Formula, Space group, Case, Functional, Average DOS within approximately ±0.4 eV of the Fermi level [states/eV per atom]
ZrSnTe4, "Imma, #74", "neutral missing Sn atom, supercell of 24 atoms", DFT (PBEsol), 0.591